First-principles data

According to HSE06 on r2SCAN geometries, a Ga atom (bonded to 4 O and 1 H; to 4 O without the defect; 1.55 Å from the defect) at an O vacancy holding two H (charge +2; as one H on metal and a hydroxyl; the missing O was bonded to 1 In and 2 Ga; nearest metals Ga at 1.6 Å, Ga at 2.0 Å, In at 2.6 Å, Ga at 3.2 Å and Ga at 3.3 Å) in a-InGaZnO (In:Ga:Zn = 1:4:1) (remark: such values missed their lab check; a learned potential made the glass) has a ⁷¹Ga quadrupolar coupling constant C_Q of 16.4 MHz.

At the transition-state theory on r2SCAN+rVV10 level, the reaction O-H* + Ir(acac)3 → O-Ir(acac)2* + Hacac (Ir(acac)3 = tris(acetylacetonato)iridium) at a full inhibitor layer of (dimethylamino)trimethylsilane (bound by SiMe3(NMe2) + H* → SiC3H9* + C2H7N; 2.8 per nm²) on amorphous SiO₂ with 4.1 OH/nm² (1.45 nm² supercell, gas pressure 10 Pa) (remark: not checked against measurements; crowded by its periodic images; from a constrained structure, not a true saddle; one patch of a glass that a learned potential made; the slab has a lower form; with estimated vibrations) shows an Arrhenius activation energy E_a with the adsorbed state as initial state, T = 250 °C of 4.64 eV, a log₁₀ of the Arrhenius prefactor for the surface reaction starting from the adsorbed state, in s⁻¹, at 250 °C of 10.5 and a log10 k_fwd (k_fwd in s⁻¹, adsorbed reactant) at 250 °C of -34.2.

According to ωB97M-V//ωB97X-D3(BJ), gaseous CH3OCH2C(CH3)OC(O)CH3 (remark: not checked against measurements) has an adiabatic IE of 6.11 eV.

At the PBE0-D3(BJ)//ωB97X-D3(BJ) level, the gas-phase dissociation AlH(OEt) → Al(OEt) + H (remark: not checked against measurements) shows a BDE at 0 K of 1.48 eV.